Computed values

compound	system	theory	remark	net Co growth per cycle (300 °C) [atoms/nm²]	net Si growth per cycle (300 °C) [atoms/nm²]
CpCo(CO)2/purge/SiCl4/purge/H2/purge cycle for thermal CoSi2 ALD on the Co/Si-terminated CoSi2(110) substrate	doses: 10 Pa for 2 s then 100 Pa for 10 s then 100 Pa for 10 s, with 5 s purges	a mean-field microkinetic model on RPBE//rev-vdW-DF2 (worse than guessing on published processes)	this model missed its lab check; the precursor already loosens a ligand as it lands; the model has no sink for the precursor's carbon, so any that stays limits growth; self-limited growth, off the film's composition, with solid C favoured	0.36	0.00